Within RPBE ΔSCF on r²SCAN+rVV10 geometries, a Ni atom (in C3NiO3; bonded to 3 C, and to 3 Cu of the surface) of the adsorbed product of the step Ni(CO)4 → Ni(CO)3* + CO* on clean Cu(111) surface (coverage 1.14 × 10¹⁴ cm⁻²) (remark: its lab check passed, but had no case like this; its calibration, in a metal, may not carry over; the product may have lower forms; less sure for a transition metal in a compound) is found to have a Ni 2p3/2 core-level binding energy relative to EF (calibrated against one experimental peak) of 854.15 eV.
Within r²SCAN ΔSCF on r²SCAN+rVV10 geometries, a surface Ni atom (bonded to 4 Si, and to O of the adsorbate; 0.2 Å above the adsorbate-free surface's top heavy atom) beside intact adsorbed Ti(OiPr)4 on clean NiSi(010) (Pnma setting, b the shortest axis) (coverage 0.44 × 10¹⁴ cm⁻²) (remark: its lab check passed, but had no case like this; the thin slab distorts; the surface is metastable, as it has a lower form; partly dissociated, with a bond stretched by over 18%; its calibration, in a metal, may not carry over) is found to have a Ni 2p3/2 core-level binding energy relative to EF (calibrated against one experimental peak) of 852.99 eV.